Simulation summary

Calculations on BiSe<sub>6</sub>SrY<sub>2</sub> (P2<sub>1</sub>/c, No. 14) with r²SCAN yield a formation energy of -1.64 eV/atom. Calculations on BeCoW (Imma, No. 74) with r²SCAN yield a site magnetic moment (max.) of 1.56 μB, a saturation magnetization of 0.59 T, an absolute DOS spin polarization at E<sub>F</sub> of 37 % and a lowest energy among non-FM spin configurations, referenced to FM of 48 meV per magnetic atom. With r2SCAN+U, we obtain for MnFe3F10 (C2/m) an atomic volume of 13.1 Å^3/atom. With r²SCAN, we obtain for B<sub>2</sub>CoMg<sub>2</sub> (Pbam, No. 55) a formation energy of 0.15 eV/atom. Calculations on NaO<sub>5</sub>OsSi (C2/c, No. 15) with HSE06 yield a theoretical smallest valence-to-conduction band separation at the same k-point of 2.43 eV. Calculations on F<sub>6</sub>FeO<sub>6</sub>Ta<sub>3</sub> (R3m, No. 160) with r2SCAN+U+rVV10 yield a modulus of rigidity of 53 GPa and an elastic modulus (E) of 129 GPa. With PBEsol, we obtain for La2Fe4SnGe3 (Amm2) a magnetic moment of 0.00 μ_B/atom. Calculations on AlAu<sub>5</sub>Li<sub>2</sub> (Pbam, No. 55) with r²SCAN yield a modulus of rigidity of 26 GPa and an elastic modulus (E) of 72 GPa. Calculations on Cu4(SO4)Se (P4/n) with r2SCAN+rVV10 yield a magnetic moment of 0.00 μ_B/atom. With r²SCAN, we obtain for C<sub>3</sub>Ca<sub>4</sub> (P2/m, No. 10) an atomic volume of 21.8 Å^3/atom. With HSE06, we obtain for N<sub>2</sub>ZnZr (P6<sub>3</sub>mc, No. 186) a theoretical smallest valence-to-conduction band separation at the same k-point of 3.71 eV and a theoretical E<sub>gap</sub> with SO coupling of 2.97 eV. Calculations on Cl<sub>4</sub>Mn<sub>3</sub>Te<sub>2</sub> (Pnnm, No. 58) with r2SCAN+rVV10 yield a formation energy of -1.15 eV/atom. With r²SCAN, we obtain for O<sub>4</sub>PtSn (Pmc2<sub>1</sub>, No. 26) a formation energy of -1.18 eV/atom. With HSE06, we obtain for Ba2Tc2O3(PO4)2 (R-3m) a site magnetic moment (max.) of 1.33 μB and a saturation magnetization of 0.00 T. Calculations on CaCu3Co2Ge2O12 (Pn-3) with r²SCAN yield a magnetic moment of 0.05 μ_B/atom. Calculations on Sc2CdGa (Fm-3m) with r²SCAN yield an atomic volume of 20.2 Å^3/atom.